| compound | space group | method | lowest optical-branch frequency at the BZ center (negative for an imaginary mode) [cm⁻¹] | κl,avg (300 K) [W/(m·K)] | isotropic average of the lattice thermal conductivity tensor at 300 K in the absence of isotopic disorder [W/(m·K)] |
|---|---|---|---|---|---|
| orthorhombic Ga₂AlSb₃ | C222, no. 21 | PBEsol | 51.20 | 27.72 | 28.30 |